Calculated properties

We ran LAK on r2SCAN geometries on a Ga atom (bonded to 6 O; to 5 O without the defect; 4.00 Å from the defect) at an O vacancy holding two H (charge 0; as two H on metals; the missing O was bonded to 3 Ga; nearest metals Ga at 1.6 Å, Ga at 2.1 Å, Ga at 2.4 Å, In at 3.3 Å and Ga at 3.4 Å) in amorphous oxide of In and Ga in the atomic ratio 1:1 (remark: such values missed their lab check; a learned potential made the glass; includes a lasting rearrangement of the glass) and found that its ⁷¹Ga quadrupolar coupling constant C_Q is -25.8 MHz.
We ran r2SCAN+rVV10 on the etch step (*N)(*O)2SiF + HF(g) + HF(g) → (*N)(*O)SiF2 + *OH + HF(g) (HF breaking the Si-O back bond, with a second HF as the proton's relay) on amorphous Si2N2O with 1.7 NH2, 3.4 OH and 3.4 NH per nm² (at the Si that starts bonded to F at 1.59, O at 1.62, O at 1.62 and N at 1.70 Å, whose 1.62 Å bond breaks, 1.18 nm² cell) (remark: one patch of a glass that a learned potential made; one site of one small amorphous model; the surface is metastable, as it has a lower form) and found that its Hirshfeld charge of the reacting Si in the TS is 0.56 e.
We ran LAK on r2SCAN geometries on an O atom (bonded to 3 In and 1 Ga; 3.09 Å from the defect) at an O vacancy with two H 3.5 and 4.1 Å away (charge 0; as two H on metals; the missing O was bonded to 1 In and 2 Ga; the metals nearest to the vacant site are Ga at 2.0 Å, In at 2.0 Å, Ga at 2.3 Å, In at 3.0 Å and In at 3.5 Å) in amorphous oxide of In and Ga in the atomic ratio 1:2 (remark: such values missed their lab check; a learned potential made the glass) and found that its C_Q(¹⁷O) is 3.05 MHz.
We ran rev-vdW-DF2//r2SCAN+rVV10 on SiH2Cl2 on bare beta-Si3N4(10-10) (coverage 0.76 per nm², reacted: split into SiH2Cl (on N) and Cl (on Si), 1 Si-Cl bond opened) (remark: not checked against measurements; other products may be lower) and found that its reactive adsorption energy from the gas (negative if exothermic) is -3.92 eV.
When Si2Cl6 adsorption on fluorinated rutile-phase TiO2(110) (5.2 F_t and 5.2 F_br per nm²) (coverage 0.87 per nm², reacted: split into 2 × SiFCl3 (with F from the surface, unbound), 1 Si-Si bond opened) is calculated with rev-vdW-DF2//r2SCAN+rVV10 (remark: not checked against measurements; electrons probably enter the slab's conduction band, so it's sensitive to the cell and method; depends on the slab's thickness; the surface is metastable, as it has a lower form; other products may be lower), the reactive adsorption energy from the gas (negative if exothermic) is -2.52 eV.
We ran ωB97M-V//ωB97X-D3(BJ) on the gas-phase abstraction Pt(CH3)2(cod) + Br → Pt(cyclo[CH2CH2CHCHCH2CHCHCH])(CH3)2 + HBr (cod: 1,5-cyclooctadiene) and found that its Eckart tunneling coefficient of the highest-lying transition state at 100 °C is 1, its Eckart tunneling coefficient of the highest-lying transition state at 200 °C is 1, its Eckart tunneling coefficient of the highest-lying transition state at 300 °C is 1 and its Eckart tunneling coefficient of the highest-lying transition state at 400 °C is 1.
We ran optB88-vdW//rev-vdW-DF2 on SiH3Cl(ads) → SiH2Cl(ads) + H(ads) on Si-terminated NbSi2(10-12), N(CH3)2-precovered at 3.9 nm⁻² (in-plane cell area 1.53 nm²) (remark: the same calculation in rev-vdW-DF2 missed its lab check on clean surfaces' barriers; the layer rearranges into a higher form than its reference, and a lower one may exist; it binds differently on the clean surface) and found that its ΔΔE_TS (covered − clean, each vs. gas phase) is 0.73 eV.
We ran DFT (r2SCAN) on an In atom (bonded to 5 O; 2.75 Å from the defect) at an O vacancy with one H 2.6 Å away (charge -1; as H on metal; the missing O was bonded to 2 In and 2 Zn; the metals nearest to the vacant site are In at 1.6 Å, In at 2.0 Å, Zn at 2.2 Å, Zn at 2.3 Å and Ga at 3.4 Å) in amorphous InGaZnO4 of low density (5.24 g/cm³) (remark: not checked against measurements; a learned potential made the glass; metals trap two of the electrons, and in HSE06 such forms are almost never as stable as charge +1; without the cell's charged background, about 0.2 eV higher per unit of positive charge; with the core hole its sign may differ) and found that its In 1s XPS binding energy shift (initial-state approximation) referenced to the mean of all In sites in the defect-free film is -0.12 eV and its initial-state indium 1s core-electron binding energy minus that of the same atom without the defect is -0.05 eV.
We ran DFT (r2SCAN) on Si on La's site next to a vacancy of O in hexagonal La2O3 [P-3m1] (charge +1, on the O site with 4 La at 2.37 to 2.45 Å) (remark: such values missed their lab check) and found that its initial-state chemical shift of the oxygen 1s binding energy for one atom 2.1 Å from the centre of the defect, referenced to the perfect lattice is 0.66 eV, its O 1s binding-energy shift from the defect-free crystal in the initial-state approximation (average of 2 atoms 2.5 Å from the defect center) is 0.49 eV, its O 1s BE(defective) − BE(pristine), initial state only, 2-atom mean for the lower-valued of 2 kinds of site at 3.3 Å from the defect centre is -0.23 eV, its mean O 1s BE shift vs. defect-free bulk in the initial-state approximation (2 atoms 3.3 Å from the defect centre, higher-valued of 2 groups at this distance) is 0.19 eV, its initial-state chemical shift of the oxygen 1s binding energy for one atom 3.8 Å from the centre of the defect, referenced to the perfect lattice is 0.23 eV and its initial-state chemical shift of the oxygen 1s binding energy for one atom 4.5 Å from the centre of the defect, referenced to the perfect lattice is -0.25 eV.
We ran rev-vdW-DF2 on the band of the Zn-C stretch of CH2 bonded to C and Zn (mixed with the bend of OH bonded to Hf and Si; one mode per cell) at the reacting site after the step Hf-O-H* + ZnEt2 → Hf-O-ZnEt* + C2H6 (earlier: HfCl4 binds at O-H and loses Cl as HCl, then H2O replaces the grafted group's Cl with OH, releasing HCl (three times)) on α-cristobalite SiO2(101) with 4.9 single silanols per nm² (1.6 nm² cell) (remark: the product may have lower forms) and found that its average length of the stretching bonds is 1.926 angstrom.
When the gas-phase ion-pair formation e⁻ + MnCp(C2Me2)(CO) → Mn(C2Me2)(CO)⁺ + Cp⁻ + e⁻ (C2Me2: 2-butyne) is calculated with ωB97M-V//ωB97X-D3(BJ) (remark: not checked against measurements; a ground state's spin is unsure), the thermochemical onset at 0 K is 7.15 eV.
We ran r2SCAN+rVV10//rev-vdW-DF2 on the reaction Si2Cl6* → 2 SiCl3* on Si-terminated CoSi2(111) precovered with 2.7 (EtCp) per nm² (in-plane cell area 1.49 nm²) (remark: the same calculation in rev-vdW-DF2 missed its lab check on clean surfaces' barriers; only an estimate, as no saddle converged; the clean surface's cell may differ in width; the clean surface's value is doubtful; it binds differently on the clean surface) and found that its ΔΔE_TS (covered − clean, each vs. gas phase) is 1.47 eV.
When the reaction Mo(CH2CHCH2)Cp(CO)2* + O* → Mo(CH2CHCH2)(CO)2* + cyclo[CH(O)CHCHCHCH]* on Mo(110) precovered with 4.6 O per nm² (in-plane cell area 1.75 nm²) is calculated with harmonic transition-state theory on rev-vdW-DF2 (remark: this method missed its lab check on clean surfaces' barriers; the barrier may be too low, as DFT didn't follow the whole path; DFT didn't follow the whole path; may be too fast, as any rise to the separated fragments isn't counted), the log10(kf/s⁻¹) at 200 °C, per site at unit coverages is -25.4, the log10(kf/s⁻¹) at 300 °C, per site at unit coverages is -18.8 and the log10(kf/s⁻¹) at 400 °C, per site at unit coverages is -14.1.
When an O atom (bonded to 2 Ga and 1 Zn; to 2 Ga and 2 Zn without the defect; 3.88 Å from the defect) at an O vacancy (charge 0; the missing O was bonded to 4 Zn; nearest metals Zn at 1.5 Å, Zn at 1.6 Å, Zn at 1.9 Å, Zn at 2.2 Å and Zn at 3.1 Å) in amorphous Ga-Zn oxide (Ga:Zn = 1:2) is calculated with HSE06 on r2SCAN geometries (remark: such values missed their lab check; a learned potential made the glass), the C_Q(¹⁷O) is -4.11 MHz.
We ran HSE06 ΔSCF on a C atom (bonded to 1 P at 1.83 Å and 3 Si at 1.94 to 2.02 Å; bonded to the added P; 1.2 Å into the 4H-SiC from the interface at the Si face (0001) of 4H-SiC) at a Si dangling bond (backed by three C) with P in place of the Si (charge +1; spin moment 1 μB; 0.8 Å into the 4H-SiC from the interface at the Si face (0001) of 4H-SiC) in a stack of SiO2 on the polar faces of 4H-SiC (model 3) (remark: atoms' shifts narrowly missed their lab check; one small model of the interface; the mean of any spin-split line) and found that its ΔEB(C 1s) relative to the same atom in the defect-free system is 1.35 eV.
When an O atom (neighbours Ga at 1.80 Å (which has 3 O), Ga at 1.90 Å (4 O), Ga at 1.92 Å (5 O); 2.82 Å from the defect) at an O vacancy holding one H (charge +1; as H on metal; the missing O was bonded to 3 Ga; nearest metals Ga at 1.7 Å, Ga at 1.8 Å, Ga at 2.6 Å, Ga at 3.3 Å and Ga at 3.4 Å) in amorphous oxide of Ga and Zn in the atomic ratio 5:1 is calculated with LAK ΔSCF on r2SCAN geometries (remark: not checked against measurements; a learned potential made the glass; includes a lasting rearrangement of the glass; without the cell's charged background, about 0.2 eV higher per unit of positive charge), the EB(O 1s) − ⟨EB(O 1s, defect-free film)⟩ is 0.61 eV.
We ran RPBE on N diffusion along the Σ5 (310)[001] symmetric tilt grain boundary in fcc Rh (remark: the same calculation in r2SCAN missed its lab check) and found that its [001] diffusion activation energy, migration plus any defect formation is 0.55 eV, its [1-30] diffusion activation energy, migration plus any defect formation is 0.87 eV, its minimum activation energy over directions, referenced to bulk diffusion is -0.58 eV and its lowest grain-boundary diffusion activation energy relative to bulk, including the segregation energy is -1.76 eV.
We ran r2SCAN+rVV10//rev-vdW-DF2 on atomic O adsorbed on Ru/Si-terminated CsCl-type RuSi(110) precovered with 10.3 O per nm² (0.97 nm² cell) (remark: the same calculation in rev-vdW-DF2 missed its lab check on clean surfaces; the surface itself rearranges; the layer rearranges into a lower form than its reference; may include a further rebuilding of the surface) and found that its formation energy ΔEf with respect to gaseous H2O and H2 is -0.62 eV and its ΔΔE_ads vs. clean surface (positive = weaker binding) is -0.32 eV.
We ran harmonic transition-state theory on optB88-vdW//rev-vdW-DF2 on Ir(CH3C(O)CHC(CH2)O)(acac) dissociation to Ir(acac) + CH3C(O)CHC(CH2)O (all species adsorbed on Ir(100)) (acac: acetylacetonate) (remark: the same calculation in rev-vdW-DF2 missed its lab check on barriers; the barrier may be far too high, as the path may not begin at the reactant's lowest pose) and found that its 200 °C forward rate constant, log10(k/s⁻¹) is 2.8, its 300 °C forward rate constant, log10(k/s⁻¹) is 4.9, its 400 °C forward rate constant, log10(k/s⁻¹) is 6.3 and its log10(k_rev/s⁻¹) at 300 °C, per site at unit coverages is 4.0.
We ran transition-state theory on RPBE//r2SCAN+rVV10 on the etch step CHF3(g) → CF2 (near the surface, with no covalent bond to it) + F (on 1 Al) + H (on 1 O) (CHF3 breaking its C-F bond) on bare a-Al2O3 (simulation cell of 1.11 nm²) (remark: not checked against measurements; one patch of a glass that a learned potential made; other bonds change too) and found that its log₁₀[r(1 Torr, 25 °C)/s⁻¹] for reaction from the gas phase (r per free site) is -2.8, its log₁₀[r(1 Torr, 250 °C)/s⁻¹] for reaction from the gas phase (r per free site) is -0.8, its log₁₀[r(1 Torr, 600 °C)/s⁻¹] for reaction from the gas phase (r per free site) is 0.5 and its log10 of the elementary-step rate constant in s⁻¹ from the adsorbed state at T = 25 °C is 7.4.
We ran r2SCAN+rVV10 on interfacial S in the Mo(110)/two-layer graphene coincidence supercell (solute coverage of one atom per 1.12 nm², surface unit cells matched 16:22, relative rotation 6.2°, -0.1% and -2.6% strain on graphene) (remark: not checked against measurements; an idealized interface, with no sites tried inside the graphene) and found that its E_seg,min (from a bulk Mo substitutional site, negative if bound) is -2.74 eV.
When an Ir_Ga center in GaP is calculated with r2SCAN with HSE06 band edges, the lowest value of q among the stable charge states is -2 e.
We ran ωB97M-V/C-PCM//B3LYP-D4 on the aqueous cleavage of the Si-N bond of Si(NH2)2(OH)-NHSiH3 (a cluster model of silicon nitride) by H3PO4 with H3O⁺ (3 further explicit waters, etchant at 1 mol/L, its parts already together, associative path) (remark: this method missed its lab check) and found that its ΔG of the reactant complex vs. separated reactants (25 °C) is -18.0 kJ/mol, its Gibbs free energy change at 25 °C from the separated reactants to transition state 1 (Si-O bond-forming step) is -20.9 kJ/mol, its relative Gibbs energy of intermediate 1 (adduct, 25 °C, separated reactants = 0) is -85.9 kJ/mol, its ΔG(separated reactants → TS2) at 25 °C (H transfer) is -22.0 kJ/mol, its ΔG of the second intermediate vs. separated reactants (adduct, 25 °C) is -51.4 kJ/mol and its Gibbs energy ΔG of transition state 3 (hydrogen transfer step) with respect to infinitely separated reactants at 25 °C is -34.9 kJ/mol.
We ran hybrid DFT (HSE06) on O interstitial in an amorphous In-Zn mixed oxide (In:Zn = 5:1 by moles of metal) (at a site where it sits at charge 0 as a peroxide ion, one O bonded to Zn at 2.02 and 2.04 Å and In at 2.26 Å, the other O to In at 2.14 and 2.15 Å) (remark: a learned potential made the glass; not checked against measurements, and a related check on crystals missed; one site in one model; includes a lasting rearrangement of the glass) and found that its ε(0/−2) − Ev is 1.39 eV.
When the reaction Mo(CH3NCH2)* → Mo* + CH3NCH2* on Mo/Si-terminated tetragonal MoSi2(110) is calculated with rev-vdW-DF2 (remark: the saddle has no imaginary mode on a rigid slab), the dTS(Mo-C), breaking bond is 3.08 angstrom, the net Bader charge on the adsorbate in the activated complex is -1.42 e and the ΔZPE‡ (forward) is -0.01 eV.
We ran DFT (LDA) on Ruddlesden-Popper Ba4Hf3O10 ((001) film at -2% biaxial strain, space group Cmce, the ideal Ruddlesden-Popper cell's axes a ≤ b, single domain at 0 K and fixed strain) (remark: not checked against measurements) and found that its orientationally averaged static dielectric constant is 28.3, its static dielectric constant εs normal to the film plane is 27.0, its static εr (E ∥ a) is 29.0, its static κ along the b axis is 29.0 and its c-axis static dielectric constant is 27.0.
We ran ωB97M-V/SMD//B3LYP-D4 on HF-induced B–O bond rupture in aqueous solution for the borosilicate glass model B(OH)2-OSi(OH)3 (4 added explicit waters, c(etchant) = 1 mol/L, along the associative path) (remark: this method missed its lab check) and found that its Gibbs free energy barrier at 25 °C (largest rise from the reactants or any preceding minimum) is 49.6 kJ/mol, its log₁₀(k_TST/s⁻¹) per bond (25 °C, [etchant] = 1 M) is 4.1 and its log10 of the dilute-limit bimolecular TST rate constant per bond in M⁻¹ s⁻¹ at 25 °C is 4.1.
When a nearest-neighbor B_C–O_C pair in cubic diamond (C) (charge -2, spin 1/2, about C1 symmetry, nucleus: C with 4 C at 1.53 to 1.55 Å, 2.33 Å from the atom with the most spin, the lower in isotropic coupling's size of 2 such) is calculated with DD-PBE0 on HSE06 geometries, the A_iso(¹³C) is 39.5 MHz, the dipolar part of the ¹³C hyperfine interaction, (A∥ − A_iso)/2 is 3.23 MHz and the spin density integrated over the atom's Voronoi cell is 0.031 electrons.
When Pd/AlN(10-10) (single adatom, bare surface) is calculated with transition-state theory on rev-vdW-DF2 with r2SCAN+rVV10's prefactor (remark: the same calculation in r2SCAN+rVV10 missed its lab check on barriers), the per-path rate constant for hopping in the direction with the second-lowest barrier at 25 °C is 0.074 s⁻¹, the per-path rate constant for hopping in the direction with the second-lowest barrier at 100 °C is 39 s⁻¹, the per-path rate constant for hopping in the direction with the second-lowest barrier at 250 °C is 48000 s⁻¹ and the per-path rate constant for hopping in the direction with the second-lowest barrier at 400 °C is 2.5e+06 s⁻¹.
We ran B3LYP-D4/C-PCM on the second transition state of Zr-O bond rupture in the wet etching of ZrO2 by aqueous HF2⁻ (cluster model Zr(OH)3-OZr(OH)3) (6 further explicit waters, etchant at 1 mol/L, a path on which the metal first binds the new group; at this point: Zr-F forms) and found that its Zr-O bond distance (bond to the leaving group) is 2.139 angstrom, its unsigned wavenumber of the imaginary mode is 62 cm^-1, its interatomic distance r(Zr-F) for the developing bond is 2.780 angstrom and its entering group–reaction centre–leaving group angle is 62 deg.
When an O atom (bonded to 2 Ga and 1 Zn; 3.16 Å from the defect) at interstitial H (charge -1; as H on metal; nearest metals Ga at 1.6 Å, Ga at 2.5 Å, Ga at 2.9 Å, Ga at 3.0 Å and Ga at 3.2 Å) in amorphous oxide of Ga and Zn in the atomic ratio 2:1 is calculated with HSE06 on r2SCAN geometries (remark: such values missed their lab check; a learned potential made the glass; usually not the lowest form at this charge), the C_Q(¹⁷O) is 6.82 MHz.
We ran r2SCAN ΔSCF on HSE06 geometries on a Ge atom (bonded to 3 Si at 2.41 to 2.44 Å; 2.0 Å from the defect's centre; 7.5 Å into the Si0.75Ge0.25 from the Si0.75Ge0.25/SiO2 interface at the channel's lower face) at a Si vacancy (charge -2; 7.3 Å into the Si0.75Ge0.25 from the Si0.75Ge0.25/SiO2 interface at the channel's upper face) in a stack of HfO2/SiO2 on s-Si0.75Ge0.25(001) (pseudomorphic to Si) (remark: atoms' shifts narrowly missed their lab check; one small model of the interface; the alloy is an ordered stand-in; an unsure alignment; not converged with the cell's size) and found that its ΔEB(Ge 2p) relative to the same atom in the defect-free system is -1.30 eV.